First-principles data

Formula & Space group & System & Functional & Calculated smallest direct gap [eV] \\
\hline
Mg5ZnO6 & P-6m2 & -1% biaxial strain in the (11-20) plane & DD-r²SCANH & 6.318 \\